Calculated properties

According to rSCAN, Ga2Al3P2As3 (Cm) (remark: doubtful: it includes the strain energy of another functional's geometry) has an E_form of -0.60 eV/atom.

At the DFT-PBE level, Sn2GeSi7 (Cm) shows a cell volume per atom of 23.4 Å³/atom.